Calculations on Fe4Pt5 (I4/mmm) with DFT-PBEsol yield an average volume per atom of 13.7 A^3/atom.

With PET-OMat-S (machine-learned potential), we obtain for La₂PtNiN (P4/mmm, #123) a lowest optical phonon frequency at Γ (imaginary shown as negative) of 35.58 1/cm.

Calculations on Ba₂Lu₂O₅ (P4/mmm, #123) (-3% biaxial strain in the (001) plane) with DFT (r2SCAN) yield a strain perpendicular to the (001) plane of 3.106 %.

With DFT-PBEsol, we obtain for TaW₂Nb₂ (I4/mmm, #139) an average volume per atom of 16.7 A^3/atom.

With DFT (r2SCAN), we obtain for HfTiVN₃ (P3m1, #156) (remark: without LO-TO splitting) an ω_max(Γ) of 578 1/cm.

Calculations on Pt₃Cd (P4/mmm, #123) with rev-vdW-DF2 yield an E_form of -0.13 eV per atom.

Calculations on HgHf₂Ti (P4/mmm, #123) with DFT (LDA) (remark: doubtful) yield a DOS within ~0.2 eV of E_F of 0.882 states/eV per atom.

With DFT-PBEsol, we obtain for KHg₂GaTe₄ (I-42m, #121) (remark: without LO-TO splitting) an ω_max(Γ) of 214 1/cm.

Calculations on CS₂ (C2/c, #15) with M06-SX yield a theoretical VBM–CBM gap of 3.96 eV.

With DFT-PBEsol, we obtain for ordered Ba₀.₂₅Ca₀.₇₅Se (P6₃/mmc, #194) a θ_D^el of 286.9 K.

With DFT (r2SCAN), we obtain for BiTaSe₄ (I4₁/a, #88) (remark: without LO-TO splitting) an ω_max(Γ) of 258 1/cm.

Calculations on Zr₂Co₂BiSb (P-4m2, #115) (1 + 1 superlattice) with WC yield a hole effective mass (harmonic mean over directions) of 1.266 m0.